DFT results

At the DFT-PBEsol level, a neutral Ti vacancy in Ti2MoAl [Fm-3m] (32-atom cell) shows a density of electronic states g(E) within roughly 0.4 eV on either side of the Fermi level of 0.777 states/eV per atom.
At the RPBE level, fluorite-type cobalt disilicide shows a density of electronic states g(E) within roughly 0.4 eV on either side of the Fermi level of 0.350 states/eV per atom.